Computed values

[r²SCAN] TiP-type HfP [#194]: bulk modulus = 153 GPa
[r²SCAN] YbB12 [#225]: magnetic moment = 0.00 μB per atom
[HSE06] MgSr2H6 [#147]: computed least direct gap = 4.17 eV
[r2SCAN+rVV10] Ru2CaP2 [#139]: bulk modulus = 117 GPa
[r2SCAN+rVV10] Ag2CaSiSe4 [#23]: formation energy = -0.79 eV per atom
[r2SCAN+rVV10] CoLaGe3 [#107]: mean ε2 of the transitions between bands from 800 to 2500 nm = 32.1, mean absorption of a small sphere in water from 700 to 1350 nm = 3.7 μm² per μm³, mean absorption of a small sphere in water from 400 to 700 nm = 12.3 μm² per μm³
[r²SCAN] Mn4ThY3Si4 [#99]: largest atomic moment = 3.60 μB, magnetisation = 0.00 T, size of the spin polarisation at Fermi level = 0.00 %, lead of parallel spins over the best other order = -151 meV per magnetic atom
[r2SCAN+rVV10] Ga2SrSe2S2 [#66], (0 1 1) facet: ionization energy = 6.42 eV
[r2SCAN+rVV10] AgPN2 [#122], (1 1 2) facet: surface energy = 1.97 J/m²
[r2SCANh, of the electrons alone, at long wavelengths] tetragonal perovskite SnSrO3: birefringence = 0.017, refractive index = 1.941
[r²SCAN] Bi4As2Se3 [#164]: computed band gap = 0.00 eV
[r²SCAN] CdHg2MgTe4 [#121]: density = 6.22 g/cm³, energy above competing phases = 10 meV/atom, cohesive energy = 2.10 eV/atom
[HSE06] CuCsO2 [#63]: formation energy = -0.94 eV per atom
[r2SCAN+rVV10] In3Se [R-3m]: formation energy = -0.28 eV per atom
[r²SCAN] Co3Mn5 [#65]: shear modulus = 99 GPa, Young's modulus = 241 GPa
[r²SCAN] Zn2MgBa [#62], (1 0 0) facet: surface energy = 0.63 J/m²
[phonons alone in r2SCAN, at 300 K] AlLa3O [#221]: mean free path of electrons at 300 K in r2SCAN, with any correction for spin-orbit coupling = 7.9 nm, phonon-limited resistivity at 300 K = 24.58 μΩ cm
[HSE06 with spin-orbit coupling] Sb2Te3 [#12]: inversion energy by HSE06 (negative if inverted) = 0.65 eV, band gap by HSE06 with spin-orbit coupling = 0.19 eV, topological band gap by HSE06 = 0.00 eV
[r2SCAN+rVV10] TlGe3SbTe5 [#160]: lattice thermal conductivity in its best direction at 300 K by the Boltzmann equation in r2SCAN = 1.06 W/(m K)
[the Boltzmann equation for a metal (r2SCAN, scaled by Ziman's formula, with PBEsol's spin-orbit correction)] Pb3La7O2 [#65]: phonon-limited resistivity at 77 K by Ziman's formula in r2SCAN, with any correction for spin-orbit coupling = 14.96 μΩ cm
[r2SCAN+rVV10] chalcopyrite SnZnP2, (1 0 1) facet: surface energy = 0.94 J/m²
[r²SCAN] GaScZnO4 [#10]: static dielectric constant = 17.7
[HSE06] GaMg2BiN4 [#31]: computed least direct gap = 1.55 eV
[phonons alone in r2SCAN, at 300 K] Ni4Pr3Ge4 [#71]: mean free path of electrons at 300 K in r2SCAN, with any correction for spin-orbit coupling = 3.3 nm, phonon-limited resistivity at 300 K in r2SCAN, with any correction for spin-orbit coupling = 54.78 μΩ cm
[r²SCAN] Co3Mo [#187], (20-21) facet: surface energy = 2.11 J/m²
[r²SCAN] Zr8O2N3 [#166]: volume = 14.9 Å³ per atom
[HSE06] chalcopyrite MgSiP2 [#122]: magnetic moment = 0.00 μB per atom
[r²SCAN] AlHf2C MAX phase [#194], (10-10) facet: surface energy = 1.97 J/m²
[HSE06, on the structure from HSEsol] Ag2S3 [#43]: electronic permittivity in HSE06 = 5.55
[r²SCAN] NbSc4N5 [#87]: volume = 11.1 Å³ per atom
[r²SCAN] Ga3Fe2Mn4 [#139], (1 0 5) facet: surface energy = 1.44 J/m²
[r²SCAN] TlCuAs [#129]: magnetic moment = 0.00 μB per atom